Calculated properties

hydroxylated m-HfO<sub>2</sub>(001) at a bridging OH coverage of 7.6 nm⁻², surface Hf atom (bonded to 6 O, and to N of the adsorbate; 0.9 Å below the adsorbate-free surface's top heavy atom) beside the adsorbed product of the step O-H* + Hf(NEtMe)4 → O-Hf(NEtMe)3* + HNEtMe, coverage 0.95 per nm² / HSE06 ΔSCF on r2SCAN+rVV10 geometries (remark: its lab check passed, but had no case like this; its calibration, in a metal, may not carry over; the product may have lower forms; less sure for a transition metal in a compound) / core-level Hf 4f7/2 binding energy (from the vacuum level of the adsorbate-free surface, calibrated to one measured line): 21.38 eV